Calculated properties

At the r²SCAN+U level, U2O2Cl5 (Cmmm) shows an electrons per atom (filled shells, U 6d) of 1.6, a band centre from the valence band top (filled shells, U 6d) of -4.27 eV, an electrons per atom (filled shells, U 5f) of 2.6, a band centre from the valence band top (filled shells, U 5f) of -1.94 eV, an electrons per atom (filled shells, O 2p) of 4.4 and a band centre from the valence band top (filled shells, O 2p) of -4.19 eV.

According to r2SCAN, Ta2O5 (Cmcm) has a bulk modulus of 123 GPa.

At the r2SCAN level, Mo2TiScC3 (Cm, no. 8) shows a unscreened plasma energy of free electrons of 3.39 eV, a least unscreened plasma energy over polarisations of 3.14 eV, a lowest plasmon of 19.70 eV, a sunlight absorbed by an opaque piece of 46 %, a daylight through a 10 nm film of 24 % and a width of hyperbolic range of 0.00 eV.

At the r2SCAN level, Sc2MgZrO (P4/mmm) shows a bulk modulus of 101 GPa.

At the r2SCAN level, ordered Hf0.5Zr0.5Ag (P4mm, no. 99) shows a formation energy of -0.12 eV/atom.

According to r2SCAN, CaBa2F8 (C2/m, no. 12) has a calculated band gap of 0.00 eV.

According to r2SCAN, AlTi4Se4S4 (F-43m) has a field gradient Vzz (Al) of 0.00 ×10²¹ V/m², a field gradient Vzz (Ti) of 1.77 ×10²¹ V/m², a field gradient's asymmetry (Ti) of 0.00, a quadrupole coupling size (Ti) of 10.6 MHz, a highest NQR line (Ti) of 2.26 MHz and a field gradient Vzz (Se) of 10.5 ×10²¹ V/m².

At the r2SCAN level, Ga3ZnY3 (C2/m, no. 12) shows a formation energy of -0.71 eV/atom.

According to r²SCAN+rVV10, FeBaB (P4/nmm, no. 129) (remark: metallic, and in good metals electrons carry most of the heat) has a bulk over shear modulus of 2.12, a longitudinal sound speed of 3.47 km/s, a transverse sound speed of 1.87 km/s, a mean sound speed of 2.09 km/s, a Debye temperature of 221 K and a minimum lattice thermal conductivity of 0.51 W/(m K).

According to r²SCAN+U, Mo2Y5LiO12 (Cm, no. 8) has a mean Bader charge (Li) of 0.88 e, a mean Bader charge (Y) of 2.24 e, a mean Bader charge (Mo) of 2.26 e and a mean Bader charge (O) of -1.38 e.

At the r2SCAN level, InZnMgY (F-43m, no. 216) shows a unscreened plasma energy of free electrons of 4.22 eV, a lowest plasmon of 12.15 eV, a sunlight absorbed by an opaque piece of 36 %, a daylight through a 10 nm film of 15 % and a mean interband ε2 from 800 to 2500 nm of 50.

At the r2SCAN level, Rh3LaSiB (Cmcm, no. 63) shows an interband ε2 (0.5 eV) of 18, an interband ε2 (0.75 eV) of 29, an interband ε2 (1 eV) of 23, an interband ε2 (1.25 eV) of 22, an interband ε2 (1.5 eV) of 26 and an interband ε2 (2 eV) of 19.

According to r²SCAN+rVV10, BaPdBi (P63/mmc) has a bulk over shear modulus of 2.84, a longitudinal sound speed of 3.06 km/s, a transverse sound speed of 1.50 km/s, a mean sound speed of 1.68 km/s, a Debye temperature of 159 K and a minimum lattice thermal conductivity of 0.34 W/(m K).

According to r2SCAN, Pd2LaSrAs2 (P-3m1, no. 164) has a states at the Fermi level of 0.24 per eV per atom.

At the r2SCAN level, Sn3PdY (Cmmm, no. 65) shows an absorption of a small sphere in water (400 to 700 nm) of 14 μm²/μm³ and an absorption of a small sphere in water (700 to 1350 nm) of 3.9 μm²/μm³.

According to r²SCAN+U, TiKF4 (Pnma, no. 62) has a nearest neighbours (Ti–F) of 1.90 Å and a nearest neighbours (K–F) of 2.64 Å.

At the r²SCAN+rVV10 level, thorium tritelluride (P21/m, no. 11) shows a bulk modulus of 27 GPa.

According to r2SCAN, NiZr2Ge (P21/m, no. 11) (remark: metallic, and in good metals electrons carry most of the heat) has a bulk over shear modulus of 2.11, a longitudinal sound speed of 5.60 km/s, a transverse sound speed of 3.02 km/s, a mean sound speed of 3.37 km/s, a Debye temperature of 384 K and a minimum lattice thermal conductivity of 0.95 W/(m K).

At the r²SCAN with spin–orbit coupling level, C10H7Cl2NO (P-1, no. 2) shows a r2SCAN gap with the coupling of 2.60 eV.

According to r²SCAN+rVV10, C7H9N2NaO6 (P-1, no. 2) has a field gradient Vzz (Na) of 0.74 ×10²¹ V/m², a field gradient's asymmetry (Na) of 0.80, a quadrupole coupling size (Na) of 1.87 MHz and a highest NQR line (Na) of 1.03 MHz.

At the r2SCAN level, Fe2Hf3Sc2 (C2/m, no. 12) shows a shear modulus of 42.5 GPa, a Young's modulus of 111 GPa, a Poisson ratio of 0.31, a density of 9.07 g/cm³, a hydrostatic bulk modulus of 94.7 GPa and a universal anisotropy index of 0.25.

According to r2SCAN, Pt3Rh3B2 (Cmcm, no. 63) has an interband ε2 (3 eV) of 14 and an interband ε2 (5 eV) of 8.5.

At the r2SCAN level, Zn2Pd8Mn (C2/m, no. 12) shows a mean Bader basin volume (Mn) of 10.9 Å³, a mean Bader basin volume (Pd) of 16.0 Å³ and a mean Bader basin volume (Zn) of 11.1 Å³.

According to r²SCAN+rVV10 shifted to the HSE06 gap, C12H21NO4 (P1, no. 1) has a refractive index at 589 nm (at 24° from b) of 1.57, a refractive index at 589 nm (at 25° from a) of 1.58 and a refractive index at 589 nm (at 31° from c) of 1.59.

According to r2SCAN, Na5UO2(HSO4)(SO4)3·H2O (P-1) has a calculated least direct gap of 2.20 eV and a calculated band gap with spin-orbit coupling of 1.97 eV.

According to r²SCAN+rVV10, BaAg2Cl8 (I422) has a formation energy of -1.11 eV/atom.

According to r2SCAN, Ir2Nb5Ti (P-4m2, no. 115) has a bulk modulus of 227 GPa.

According to r2SCAN, cubic sodium tetraselenophosphate (I-43m, no. 217) has a field gradient's asymmetry (Se) of 0.00.

At the r2SCAN level, ordered Cd0.75Zn0.25O (P-43m, no. 215) shows a shear modulus of 20.1 GPa, a Young's modulus of 57.1 GPa, a Poisson ratio of 0.42, a density of 6.45 g/cm³, a hydrostatic bulk modulus of 117 GPa and a universal anisotropy index of 2.4.

At the HSE06 level, AcCN2Br (P21/m, no. 11) shows a calculated least direct gap of 5.26 eV, a calculated band gap with spin-orbit coupling of 4.92 eV and a calculated least direct gap with spin-orbit coupling of 5.26 eV.

According to r²SCAN+U, Sr2CoWO6 (P-1) has a mean Bader charge (Sr) of 1.64 e, a mean Bader charge (Co) of 1.45 e, a mean Bader charge (W) of 3.16 e and a mean Bader charge (O) of -1.32 e.

According to r²SCAN+rVV10, Ba2PtAuAs2 (P-6m2) has a states at the Fermi level per eV per atom of its element (Ba 5d) of 0.13, a states at the Fermi level per eV per atom of its element (Pt 5d) of 0.38, a states at the Fermi level per eV per atom of its element (Au 5d) of 0.072, a states at the Fermi level per eV per atom of its element (As 4s) of 0.018 and a states at the Fermi level per eV per atom of its element (As 4p) of 0.35.